Calculated properties

Crystal, Symmetry, Case, Functional, Frequency at 50% cumulative lattice thermal conductivity [cm⁻¹], Frequency at 90% cumulative lattice thermal conductivity [cm⁻¹]
L10 MnPd, "P4/mmm, no. 123", T = 600 K, DFT (r2SCAN), 104, 177
Cr2(PO4)I, "P2_1/c, no. 14", T = 300 K, r2SCAN+U, 75, 272
CaVO2, "R-3m, no. 166", T = 300 K, r2SCAN+U, 131, 261
Ti3Rh5, "Pbam, no. 55", T = 600 K, DFT (r2SCAN), 76, 176
KMnP, P4/nmm, at 300 K, DFT (r2SCAN), 63, 125
Ca2Ti7O16, "R-3, no. 148", T = 300 K, DFT (r2SCAN), 90, 284
Zn3MnSe4, "P-43m, no. 215", T = 600 K, DFT (r2SCAN), 27, 58
Sr2InRuO6, "P2_1/c, no. 14", T = 300 K, DFT (r2SCAN), 62, 201